r2SCAN+rVV10 predicts that CsCu3TiSe4 (P2_1/m, No. 11) has a formation enthalpy of -0.87 eV/atom.

r2SCAN gives YbPtIn2 (Cmcm, No. 63) an ω_p of 4.05 eV, an rms band velocity at the Fermi level of 4.43 ×10⁵ m/s, a product of resistivity and mean free path of 14.2 ×10⁻¹⁶ Ω m², a lowest plasma frequency ω_p of 3.68 eV, a maximum plasma frequency of 4.40 eV and a resistivity scaling figure of merit ρλ for the best axis of 12.6 ×10⁻¹⁶ Ω m².

r2SCAN+rVV10 gives magnesium ditelluride (Pnnm, No. 58) a shear modulus of elasticity of 20.2 GPa, a Young modulus of 52.2 GPa, a Poisson's ratio of 0.29, a ρ_calc of 5.15 g/cm³, a bulk modulus of 41.7 GPa and a universal elastic anisotropy index of 1.2.

r2SCAN+rVV10 shifted to the HSE06 gap predicts that germanium(IV) sulfate (C2/m, No. 12) has a refractive index n_b at 589 nm of 1.59, a n (λ = 589 nm, E nearly ⊥ ab) of 1.69 and a refractive index at 589 nm for light polarized at 8° to a of 1.73.

r2SCAN+U+rVV10 predicts that RbFeInCl6 (C2) has a Curie–Weiss temperature of -1.0 K.

r2SCAN+U gives Rb2NpZrO6 (Fm-3m) a magnitude of m_s(Np) with SOC of 0.99 μ_B.

r2SCAN predicts that Sc3Co2In3 (P-62m, No. 189) has a shortest Sc–Co distance of 2.75 Å and a shortest Co–In distance of 2.82 Å.

r2SCAN+SOC predicts that Hg2Cr2O8·H2O (C2/c) has a valence-band spin splitting Δ_v of 0.00 meV, a VB spin-splitting coefficient α of 0.00 eV Å, a magnitude of the conduction-band spin splitting of 0.00 meV and a CB spin-splitting coefficient α of 0.00 eV Å.

r2SCAN+rVV10 predicts that Na3Mn2PaTe6 (C2/m, No. 12) has a shortest Mn–Te distance of 2.93 Å, a shortest Pa–Te distance of 3.01 Å and a shortest Na–Te distance of 3.15 Å.

r2SCAN gives PdPt5 (Cmmm, No. 65) a width of the energy range where the principal components of Re ε differ in sign of 0.00 eV and a ⟨ε_2^inter⟩ (800–2500 nm) of 43.

r2SCAN gives Sr2Mg3AlSn4 (P-4m2, No. 115) a bulk modulus K of 43 GPa.

r2SCAN predicts that TiNbCAs (P-6m2, No. 187) has a formation enthalpy of -0.91 eV/atom.